DFT results

| crystal | symmetry | case | method | remark | result |
|---|---|---|---|---|---|
| K<sub>4</sub>ZnSb<sub>2</sub> | R-3m | +1% biaxial strain in the (10-10) plane | DFT-PBEsol | - | strain-induced change in total energy 0.803 meV atom⁻¹; average in-plane stress (tensile positive) 0.305 GPa |
| HfTiVN<sub>3</sub> | P3m1 | +1.6% biaxial strain in the (0001) plane | PET-OMat-S (machine-learned potential) | - | strain-induced change in total energy 6.262 meV atom⁻¹; average in-plane stress (tensile positive) 6.280 GPa |
| zinc-blende CdSe | F-43m | +2.4% biaxial strain in the (110) plane | PBEsol+D3(BJ) | - | strain-induced change in total energy 7.804 meV atom⁻¹; average in-plane stress (tensile positive) 1.933 GPa |
| 3C-SiC | F-43m | +1% biaxial strain in the (111) plane | WC | - | strain-induced change in total energy 3.653 meV atom⁻¹; average in-plane stress (tensile positive) 5.700 GPa |
| Au2InAlS2Se2 | C2 | -3% biaxial strain in the (010) plane | DFT-PBEsol | - | strain-induced change in total energy 8.267 meV atom⁻¹; average in-plane stress (tensile positive) -1.958 GPa |
| Ga<sub>3</sub>TeSe<sub>2</sub> | Cm | -0.5% biaxial strain in the (001) plane | rVV10 | - | strain-induced change in total energy 0.278 meV atom⁻¹; average in-plane stress (tensile positive) -0.325 GPa |
| MgMnPt2 | Pmmm | +2.25% uniaxial strain along [110] | DFT-HSE06 | doubtful | strain-induced change in total energy 3.602 meV atom⁻¹ |
| LiCuInAlTe<sub>4</sub> | I-4 | +3% uniaxial strain along [110] | DFT-PBEsol | - | strain-induced change in total energy 3.759 meV atom⁻¹; σ<sub>uniaxial</sub> (tensile > 0) 1.349 GPa |
| CdHgSTe | Cm | +1.2% shear strain between [010] and [001] | DFT-r2SCAN | - | strain-induced change in total energy 0.208 meV atom⁻¹; shear stress 0.185 GPa |
| HgZnCdSe<sub>3</sub> | Cc | +1% uniaxial strain along [010] | PET-OMat-S (machine-learned potential) | - | strain-induced change in total energy 0.476 meV atom⁻¹; σ<sub>uniaxial</sub> (tensile > 0) 0.529 GPa |
| HfTiZnIn | P4mm | +1.2% biaxial strain in the (001) plane | PET-OMAD-S (machine-learned potential) | - | strain-induced change in total energy 1.706 meV atom⁻¹; average in-plane stress (tensile positive) 1.216 GPa |
| MgCu2HfTe4 | I-42m | -3% biaxial strain in the (001) plane | r²SCAN+D3(BJ) | - | strain-induced change in total energy 8.819 meV atom⁻¹; average in-plane stress (tensile positive) -1.632 GPa |
| ZrNi<sub>6</sub>Al | P4/mmm | +3% biaxial strain in the (110) plane | EAM (force field) | - | strain-induced change in total energy 14.09 meV atom⁻¹; average in-plane stress (tensile positive) 5.713 GPa |
| chalcopyrite AgInSe2 | I-42d | -1.5% uniaxial strain along [110] | DFT-PBEsol | - | strain-induced change in total energy 0.824 meV atom⁻¹; σ<sub>uniaxial</sub> (tensile > 0) -0.639 GPa |
| Ti | P6/mmm | -2.4% uniaxial strain along [1-100] | spline MEAM (force field) | - | strain-induced change in total energy 3.897 meV atom⁻¹; σ<sub>uniaxial</sub> (tensile > 0) -3.107 GPa |
| Cu<sub>10</sub>InSn | C2/m | -2.4% biaxial strain in the (010) plane | DFT-HSE06 | - | strain-induced change in total energy 6.147 meV atom⁻¹; average in-plane stress (tensile positive) -3.117 GPa |